Calculations on ZnO in P4₂/mnm, No. 136 with DFT (LDA) yield a lattice constant a of 5.457 Å and a lattice constant c of 3.214 Å.
Calculations on the (100) surface of NbCr3C4 in C2/m (9.6 Å film) with DFT (PBE) yield a work function of 4.0 eV.
Calculations on a sheet of BiTeCl in P6₃mc, No. 186 (2 layers) with HSE06@PBE (remark: doubtful) yield an electron affinity of 5.5 eV.
Calculations on the neutral oxygen vacancy (5-fold site) in orthorhombic La₂CuO₄ (28-atom cell, from the pure elements) with AM05 (remark: doubtful: it includes the strain energy of another functional's geometry) yield a formation energy of 4.3 eV.
With PET-OMat-S+D3(BJ) (machine-learned potential), we obtain for neutral scandium on the indium site in YSc₂InN₄ in I4̄m2, No. 119 (32-atom cell, from the pure elements) a formation energy of -4.5 eV.
Calculations on the (100) face of Sr₂MgWO₆ in I4/m, No. 87 (5.6 Å film) with SevenNet-l3i5 (machine-learned potential) yield a surface energy of 1.0 J/m².
With DFT (PBE), we obtain for VAl₃O₆ in R3, No. 146 a lattice constant a of 4.891 Å and a lattice constant c of 13.30 Å.
With DFT (r2SCAN), we obtain for an antimony-on-hafnium substitution in a sheet of HfTiSe₄ (1 in 6) a calculated widest gap near the Fermi level of 0.398 eV and a calculated gap between filled and empty levels of 0.000 eV.
Calculations on a (001) film of TaW₂ (about 14 Å thick ({110} on the underlying cubic axes)) with AM05 yield a work function of 4.5 eV.
Calculations on the (001) face of LiCoAs in P4/nmm, No. 129 (6.1 Å film) with DFT (PBE) yield a density of states within about 0.2 eV of the Fermi level of 0.762 states/eV per atom.
With DFT (PBE), we obtain for the neutral fluorine vacancy (4-fold site) in BaSrF₄ in R3̄m, No. 166 (24-atom cell, from the pure elements) a formation energy of 6.4 eV.
Calculations on AlSb in F-43m with DFT (PBEsol) yield a lattice constant a of 6.156 Å. As measured, it has a = 6.14 Å (300 K).